Simulation summary

With r2SCAN, we obtain for an O atom (bonded to 1 In, 1 Ga and 2 Zn at 1.84 to 2.24 Å) in amorphous phase of InGaZnO4 (3 K/ps quench) (sample 3, generated by quenching, no defect introduced) (remark: such values missed their lab check; a learned potential made the glass) a ¹⁷O quadrupole coupling constant (C_Q) of -2.82 MHz and an EFG asymmetry parameter η of 0.49.